First-principles data

SrGeSe2 in P21/c, monoclinic, temperature: 300 by r2SCAN => r2SCAN BTE lattice thermal conductivity along c at 300 K 2.79 W/mK